Calculated properties

Within DFT (PBEsol), a neutral vacant F site in tetragonal Y2SrF8 (P4/mmm) (33-atom cell) is found to have an average outward breathing displacement of the defect's nearest neighbours of -0.018 Å and a maximum host-atom displacement Δr_max of 0.089 Å. Within DFT (PBEsol), a neutral Ge vacancy in Sn2GeSe3 (P3m1) (24-atom cell) is found to have an average outward breathing displacement of the defect's nearest neighbours of 0.060 Å and a maximum host-atom displacement Δr_max of 0.127 Å. A neutral Hf antisite on the Cu site in cubic ZnCuHfMg (F-43m) (32-atom cell) was studied in DFT (r2SCAN), where its average outward breathing displacement of the defect's nearest neighbours equals 0.134 Å and its maximum host-atom displacement Δr_max equals 0.164 Å. Within DFT (r2SCAN), a neutral Sn vacancy (site 3 of 4) in MgLa2Sn9 (P4/mmm) (24-atom cell) is found to have an average outward breathing displacement of the defect's nearest neighbours of -0.021 Å and a maximum host-atom displacement Δr_max of 0.114 Å. A neutral In vacancy in CaInO2Cl (C2/m) (30-atom cell) was studied in DFT (r2SCAN), where its average outward breathing displacement of the defect's nearest neighbours equals 0.153 Å and its maximum host-atom displacement Δr_max equals 0.336 Å. Within DFT (r2SCAN), a neutral Ca vacancy (11-fold site) in Ca9In4N (P-1) (28-atom cell) is found to have an average outward breathing displacement of the defect's nearest neighbours of 0.130 Å and a maximum host-atom displacement Δr_max of 0.722 Å. Within DFT (r2SCAN), a neutral Zr antisite on the Au site in orthorhombic SnInAuZr (Pmmm) (32-atom cell) is found to have an average outward breathing displacement of the defect's nearest neighbours of 0.013 Å and a maximum host-atom displacement Δr_max of 0.147 Å. Within DFT (PBEsol), a neutral In antisite on the Sn site (next to 3 Cu) in trigonal Sn4In2CuAu (P3m1) (32-atom cell) is found to have an average outward breathing displacement of the defect's nearest neighbours of 0.024 Å and a maximum host-atom displacement Δr_max of 0.056 Å.